Simulation summary

the gas-phase dissociation Cr(CO)4(PF3)⁺ → Cr(CO)3(PF3)⁺ + CO was studied in ωB97M-V//ωB97X-D3(BJ) (remark: not checked against measurements; far from the other functionals; a ground state's spin is unsure), where its dissociation energy at 0 K equals 0.35 eV.
Within ωB97M-V//ωB97X-D3(BJ), the gas-phase dissociation Nb(O)HEt2⁺ (rearranged) → Nb(O)HEt⁺ + C2H5 (remark: not checked against measurements) is found to have a dissociation energy at 0 K of 2.91 eV.
the gas-phase dissociation CuCl(NH3)⁻ → Cu(NH3)⁻ (as loosely held pieces) + Cl was studied in ωB97M-V//ωB97X-D3(BJ) (remark: not checked against measurements), where its dissociation energy at 0 K equals 4.41 eV.
the gas-phase dissociation LaCp2H⁻ → LaCpH + Cp⁻ was studied in ωB97M-V//ωB97X-D3(BJ) (remark: not checked against measurements), where its dissociation energy at 0 K equals 3.07 eV.
Within ωB97M-V//ωB97X-D3(BJ), the gas-phase dissociation Pt(CO)3(py)⁺ → Pt(CO)3 + pyridine⁺ (py: pyridine) (remark: not checked against measurements) is found to have a dissociation energy at 0 K of 2.41 eV.
Within ωB97M-V//ωB97X-D3(BJ), the gas-phase dissociation NbCl5(NHMe2)⁺ (in loosely held pieces) → NbCl4(NHMe2) + Cl⁺ (remark: not checked against measurements) is found to have a dissociation energy at 0 K of 6.85 eV.
the gas-phase dissociation TeMe(NEt2)⁺ → TeMe + NEt2⁺ (rearranged) was studied in ωB97M-V//ωB97X-D3(BJ) (remark: not checked against measurements; the ion is at best metastable), where its dissociation energy at 0 K equals -0.28 eV.
the gas-phase dissociation Mn(CF3)(CO)5⁺ → Mn(CF3)(CO)4⁺ + CO was studied in ωB97M-V//ωB97X-D3(BJ) (remark: not checked against measurements; far from the other functionals; the double hybrid and the other functionals disagree; a ground state's spin is unsure), where its dissociation energy at 0 K equals 1.13 eV.
Within ωB97M-V//ωB97X-D3(BJ), the gas-phase dissociation ZrPh(OMe)3⁻ → ZrPh(OMe)2 + OCH3⁻ (remark: not checked against measurements; the ion is at best metastable) is found to have a dissociation energy at 0 K of 3.44 eV.
the gas-phase dissociation Ni(OH)(iPr-amd)⁻ → Ni(OH) + iPr-amd⁻ (iPr-amd: N,N'-diisopropylacetamidinato) was studied in ωB97M-V//ωB97X-D3(BJ) (remark: not checked against measurements), where its dissociation energy at 0 K equals 2.79 eV.
the gas-phase dissociation RuH(iPr-amd)(CO)2⁻ → Ru(iPr-amd)(CO)2⁻ + H (iPr-amd: N,N'-diisopropylacetamidinato) was studied in ωB97M-V//ωB97X-D3(BJ) (remark: not checked against measurements), where its dissociation energy at 0 K equals 1.99 eV.
the gas-phase dissociation CoCp(PF3)⁻ → Co(PF3) + Cp⁻ was studied in ωB97M-V//ωB97X-D3(BJ) (remark: not checked against measurements; spin-contaminated), where its dissociation energy at 0 K equals 3.34 eV.
Within ωB97M-V//ωB97X-D3(BJ), the gas-phase dissociation B(iPr)3⁺ → B(iPr)2⁺ + iPr (remark: not checked against measurements) is found to have a dissociation energy at 0 K of 1.11 eV.
Within ωB97M-V//ωB97X-D3(BJ), the gas-phase dissociation SiF2(NMe2)⁺ → SiF2 + NMe2⁺ (rearranged) (remark: not checked against measurements) is found to have a dissociation energy at 0 K of 0.60 eV.
Within ωB97M-V//ωB97X-D3(BJ), the gas-phase dissociation SeCl(OSiMe3)⁺ → Se(OSiMe3) + Cl⁺ (remark: not checked against measurements) is found to have a dissociation energy at 0 K of 7.44 eV.
Within ωB97M-V//ωB97X-D3(BJ), the gas-phase dissociation MnCp(CO)(PF3)⁺ → Mn(CO)(PF3)⁺ + Cp (remark: not checked against measurements; a ground state's spin is unsure) is found to have a dissociation energy at 0 K of 3.45 eV.
Within ωB97M-V//ωB97X-D3(BJ), the gas-phase dissociation WF6(thf)⁺ (in loosely held pieces) → WF5(thf)⁺ + F (thf: tetrahydrofuran) (remark: not checked against measurements) is found to have a dissociation energy at 0 K of 2.19 eV.
Within ωB97M-V//ωB97X-D3(BJ), the gas-phase dissociation As(NH2)(OtBu)2⁺ → As(OtBu)2 + NH2⁺ (remark: not checked against measurements) is found to have a dissociation energy at 0 K of 6.05 eV.
Within ωB97M-V//ωB97X-D3(BJ), the gas-phase dissociation TaO(OH)(OtBu)2⁺ → TaO(OH)(OtBu) + OtBu⁺ (rearranged) (remark: not checked against measurements) is found to have a dissociation energy at 0 K of 1.80 eV.
Within ωB97M-V//ωB97X-D3(BJ), the gas-phase dissociation AsMe2(SiMe3)⁺ → AsMe2⁺ + SiMe3 (remark: not checked against measurements) is found to have a dissociation energy at 0 K of 3.34 eV.
the gas-phase dissociation Pt(MeCp)HMe2⁺ (rearranged) → Pt(MeCp)HMe⁺ + CH3 was studied in ωB97M-V//ωB97X-D3(BJ) (remark: not checked against measurements), where its dissociation energy at 0 K equals 2.16 eV.
Within ωB97M-V//ωB97X-D3(BJ), the gas-phase dissociation InMe(SMe)⁺ → InMe + SMe⁺ (rearranged) (remark: not checked against measurements) is found to have a dissociation energy at 0 K of 3.09 eV.
the gas-phase dissociation Rh(iPr-amd)(C2H4)⁺ → Rh(iPr-amd)⁺ + C2H4 (iPr-amd: N,N'-diisopropylacetamidinato) was studied in ωB97M-V//ωB97X-D3(BJ) (remark: not checked against measurements), where its dissociation energy at 0 K equals 1.57 eV.
Within ωB97M-V//ωB97X-D3(BJ), the gas-phase dissociation Ge(NMe2)⁺ → Ge + NMe2⁺ (rearranged) (remark: not checked against measurements; an atom's spin-orbit lowering may be too small) is found to have a dissociation energy at 0 K of 2.49 eV.
the gas-phase dissociation La(SiMe3)Cl2⁻ (rearranged) → LaCl2⁻ + SiMe3 was studied in ωB97M-V//ωB97X-D3(BJ) (remark: not checked against measurements), where its dissociation energy at 0 K equals 2.32 eV.
Within ωB97M-V//ωB97X-D3(BJ), the gas-phase dissociation VHEt3⁺ (rearranged) → VHEt2 + C2H5⁺ (remark: not checked against measurements) is found to have a dissociation energy at 0 K of 4.17 eV.
Within ωB97M-V//ωB97X-D3(BJ), the gas-phase dissociation SbCl2(OtBu)⁺ → SbCl2⁺ + OtBu (remark: not checked against measurements; the ion is at best metastable) is found to have a dissociation energy at 0 K of 2.06 eV.
Within ωB97M-V//ωB97X-D3(BJ), the gas-phase dissociation Co(CO)(NO)(py)⁻ → Co(CO)(py)⁻ + NO (py: pyridine) (remark: not checked against measurements; spin-contaminated; a ground state's spin is unsure) is found to have a dissociation energy at 0 K of 1.80 eV.
the gas-phase dissociation W(CO)4(py)⁺ → W(CO)3(py)⁺ + CO (py: pyridine) was studied in ωB97M-V//ωB97X-D3(BJ) (remark: not checked against measurements; far from the other functionals), where its dissociation energy at 0 K equals 1.53 eV.
the gas-phase dissociation RuH(iPr-amd)(CO)2⁺ → Ru(iPr-amd)(CO)2⁺ + H (iPr-amd: N,N'-diisopropylacetamidinato) was studied in ωB97M-V//ωB97X-D3(BJ) (remark: not checked against measurements; a ground state's spin is unsure), where its dissociation energy at 0 K equals 2.69 eV.
Within ωB97M-V//ωB97X-D3(BJ), the gas-phase dissociation As(NEt2)2(OH)⁻ → As(NEt2)2 + OH⁻ (remark: not checked against measurements; the ion is at best metastable) is found to have a dissociation energy at 0 K of 1.33 eV.
Within ωB97M-V//ωB97X-D3(BJ), the gas-phase dissociation W(CO)5(thf)⁺ → W(CO)4(thf) + CO⁺ (thf: tetrahydrofuran) (remark: not checked against measurements; far from the other functionals) is found to have a dissociation energy at 0 K of 8.89 eV.